Simulation summary

Formula, Case, Method, Remark, Result
amorphous InGaZnO4, "H atom (neighbours Zn at 1.66 Å (which has 3 O), Ga at 1.71 Å (3 O); nearest O at 2.71 and 2.80 Å) at an O vacancy holding one H (charge -1; as H on metal; the missing O was bonded to 1 Ga and 2 Zn; nearest metals Ga at 1.8 Å, Zn at 2.1 Å, In at 2.5 Å, Zn at 3.0 Å and Zn at 3.4 Å)", HSE06 on r2SCAN geometries, "such values missed their lab check, which had only other elements; a learned potential made the glass; metals trap two of the electrons, and in HSE06 such forms are almost never as stable as charge +1; includes a lasting rearrangement of the glass", C_Q(²H) 0.071 MHz; EFG asymmetry parameter η 0.33
α-cristobalite SiO2(101) with 4.9 single silanols per nm², "surface O atom (bonded to H and Si, and to Al of the adsorbate; 0.1 Å below the adsorbate-free surface's top heavy atom) beside the adsorbed product of the step O-AlEt2* + H2O → O-AlEt(OH)* + C2H6 (earlier: AlEt3 monomer binds at O-H and loses Et as C2H6), coverage 0.61 per nm²", r2SCAN+rVV10, the product may have lower forms, r(O-H) 0.97 Å; r(O-Si) 1.69 Å; interatomic distance of the O-Al bond (substrate to adsorbate) 1.99 Å